Simulation summary

Compound; Case; Functional; Remark; Result
gaseous CHF2CHF; name: 1,2,2-trifluoroethyl radical; ωB97X-D3(BJ); -; "zero-point vibrational energy (ZPVE) 1.079 eV; lowest harmonic frequency 79 cm⁻¹; maximum harmonic vibrational wavenumber 3232 cm⁻¹"
gaseous POBr3⁺; doublet, cation of: tribromooxophosphorus; ωB97X-D3(BJ); -; "zero-point vibrational energy (ZPVE) 0.199 eV; lowest harmonic frequency 104 cm⁻¹; maximum harmonic vibrational wavenumber 958 cm⁻¹"
gaseous ZnMe(dmae); name: (2-dimethylaminoethoxo)(methyl)zinc; ωB97X-D3(BJ); -; zero-point vibrational energy (ZPVE) 4.928 eV
gaseous SiF3(NH3); name: amminetrifluorosilicon; ωB97X-D3(BJ); -; "zero-point vibrational energy (ZPVE) 1.281 eV; lowest harmonic frequency 116 cm⁻¹; maximum harmonic vibrational wavenumber 3632 cm⁻¹"
gaseous Zr(SiH3)Cl3; name: trichloro(silyl)zirconium; ωB97X-D3(BJ); -; "zero-point vibrational energy (ZPVE) 0.761 eV; lowest harmonic frequency 70 cm⁻¹; maximum harmonic vibrational wavenumber 2227 cm⁻¹"
gaseous GeF3; name: trifluorogermyl radical; ωB97X-D3(BJ); -; zero-point vibrational energy (ZPVE) 0.177 eV
gaseous SiMe2Br⁻; singlet, anion of: bromodimethylsilicon; ωB97X-D3(BJ); -; zero-point vibrational energy (ZPVE) 2.001 eV
gaseous EtCOOH⁺; doublet, cation of: propionic acid; ωB97X-D3(BJ); -; zero-point vibrational energy (ZPVE) 2.424 eV
gaseous AlMe2(SMe)⁻; doublet, anion of: (methanethiolato)dimethylaluminium; ωB97X-D3(BJ); -; zero-point vibrational energy (ZPVE) 2.973 eV
gaseous c-C5H10; name: cyclopentane; ωB97X-D3(BJ); -; zero-point vibrational energy (ZPVE) 3.856 eV
gaseous Se(NH2)(OiPr); name: amido(isopropoxo)selenium; ωB97X-D3(BJ); -; zero-point vibrational energy (ZPVE) 3.420 eV
gaseous MoCpBr2; name: dibromo(cyclopentadienyl)molybdenum; ωB97X-D3(BJ); -; zero-point vibrational energy (ZPVE) 2.370 eV
gaseous MoCl4(NCMe)⁺; doublet, cation of: (acetonitrile)tetrachloromolybdenum; ωB97X-D3(BJ); -; zero-point vibrational energy (ZPVE) 1.457 eV
gaseous ZrCl3(OEt); name: trichloro(ethoxo)zirconium; ωB97X-D3(BJ); -; zero-point vibrational energy (ZPVE) 2.029 eV
gaseous GaMe(OSiMe3)⁺; singlet, cation of: methyl(trimethylsiloxo)gallium; ωB97X-D3(BJ); -; zero-point vibrational energy (ZPVE) 4.148 eV
gaseous GaMe2(NH2)⁺; doublet, cation of: amidodimethylgallium; ωB97X-D3(BJ); -; zero-point vibrational energy (ZPVE) 2.608 eV
gaseous MoCl4(OH)⁻; triplet, anion of: tetrachloro(hydroxo)molybdenum; ωB97X-D3(BJ); -; "zero-point vibrational energy (ZPVE) 0.525 eV; lowest harmonic frequency 79 cm⁻¹; maximum harmonic vibrational wavenumber 3755 cm⁻¹"
gaseous IrI3; name: iridium triiodide; ωB97X-D3(BJ); a ground state's spin is unsure; zero-point vibrational energy (ZPVE) 0.054 eV
gaseous Hf(NEtMe)2⁺; doublet, rearranged, cation of: bis(ethylmethylamido)hafnium; ωB97X-D3(BJ); -; zero-point vibrational energy (ZPVE) 6.035 eV
gaseous CaMe2⁻; doublet, anion of: dimethylcalcium; ωB97X-D3(BJ); -; zero-point vibrational energy (ZPVE) 1.749 eV
gaseous ReCl5⁺; doublet, cation of: rhenium pentachloride; ωB97X-D3(BJ); -; "zero-point vibrational energy (ZPVE) 0.206 eV; lowest harmonic frequency 17 cm⁻¹; maximum harmonic vibrational wavenumber 510 cm⁻¹"
gaseous WSCl; name: chlorosulfidotungsten; ωB97X-D3(BJ); -; zero-point vibrational energy (ZPVE) 0.064 eV
gaseous GeHMe2; name: hydridodimethylgermanium; ωB97X-D3(BJ); -; zero-point vibrational energy (ZPVE) 2.185 eV
gaseous Ir(EtCp)⁺; doublet, cation of: (ethylcyclopentadienyl)iridium; ωB97X-D3(BJ); -; zero-point vibrational energy (ZPVE) 3.823 eV
gaseous WOF; name: fluorooxotungsten; ωB97X-D3(BJ); -; zero-point vibrational energy (ZPVE) 0.114 eV
gaseous BH3(NCMe); name: (acetonitrile)trihydridoboron; ωB97X-D3(BJ); -; zero-point vibrational energy (ZPVE) 2.113 eV
gaseous SiCl2(NMe2)2⁺; doublet, cation of: dichlorobis(dimethylamino)silane; ωB97X-D3(BJ); -; zero-point vibrational energy (ZPVE) 4.619 eV
gaseous WBr⁺; quintet, cation of: tungsten monobromide; ωB97X-D3(BJ); -; "zero-point vibrational energy (ZPVE) 0.021 eV; harmonic frequency 332 cm⁻¹"
gaseous AlCl(NEtMe)⁻; singlet, anion of: chloro(ethylmethylamido)aluminium; ωB97X-D3(BJ); -; zero-point vibrational energy (ZPVE) 3.028 eV
gaseous SnO(OH); name: hydroxooxotin; ωB97X-D3(BJ); -; zero-point vibrational energy (ZPVE) 0.396 eV
gaseous Rh(OMe)⁻; doublet, anion of: methoxorhodium; ωB97X-D3(BJ); a ground state's spin is unsure; "zero-point vibrational energy (ZPVE) 1.074 eV; lowest harmonic frequency 132 cm⁻¹; maximum harmonic vibrational wavenumber 2908 cm⁻¹"
gaseous Zn(SiH3)⁺; singlet, cation of: (silyl)zinc; ωB97X-D3(BJ); -; "zero-point vibrational energy (ZPVE) 0.673 eV; lowest harmonic frequency 268 cm⁻¹; maximum harmonic vibrational wavenumber 2338 cm⁻¹"